Computed values

CdAl₄Sb₄S(112̄0) (#160) by r2SCAN+rVV10 → surface energy per unit area 0.70 J m-2
Sc₂MoO₆ (#150) by r2SCAN → mean atomic volume 11.6 Å3/atom
Ca2Ir2O7 (Fd-3m) by r2SCAN → net magnetic moment μ 0.08 μB/atom
ordered Mg₀.₅Zn₀.₅O (#156), Ni_Zn by the study of a defect in HSE06 (with r2SCAN's lattice and size correction) → HSE06 donor ionization energy 2.36 eV, HSE06 depth of the defect's deepest level from the nearer band edge 1.18 eV
YHf₃N₄ (#194) by PBEsol → density 11.77 g/cm^3, decomposition energy ΔEd (compound minus competing phases) 27 meV atom⁻¹, D(EF) 0.27 per eV per atom
CuGa2AsTe2 (I-4m2) by r2SCAN → rigidity modulus 33 GPa, Young modulus 83 GPa
BiMg₂O₂(AsO₄) (#63), (130)-oriented surface by r2SCAN+rVV10 → surface energy per unit area 0.90 J m-2
brezinaite (Cr3S4) (C2/m) by r2SCAN → largest atom-resolved magnetic moment 3.19 μ_B, saturation magnetic polarisation Js 0.00 T, abs(P(EF)) 0.00 %, energy of the lowest non-ferromagnetic order relative to the ferromagnetic state -11 meV per magnetic atom; vs expt.: ordered moment 2.3 μB (monoclinic, for Cr, neutron diffraction)